Calculated properties

With HSE06, we obtain for K2Y2SeS3 (Cm) (remark: doubtful: it includes the strain energy of another functional's geometry) an excess enthalpy over a mechanical mixture of P-3m1 KYS2 and P-3m1 KYSe2 of 4.749 meV atom⁻¹.